Computed values

At the HSE06 + transition-state theory with r2SCAN prefactors level, H at an interstitial site in amorphous InGaZnO4 formed by cooling at 3 K/ps (168-atom sample no. 8) (remark: a learned potential made the glass; the activation energy is too high, to judge by measurements) shows a log₁₀ Dq (cm² s⁻¹), q = +1, at 100 °C of -19.1, a log₁₀ Dq (cm² s⁻¹), q = +1, at 200 °C of -15.4, a log₁₀ Dq (cm² s⁻¹), q = +1, at 300 °C of -13.0 and a log₁₀ Dq (cm² s⁻¹), q = +1, at 400 °C of -11.3.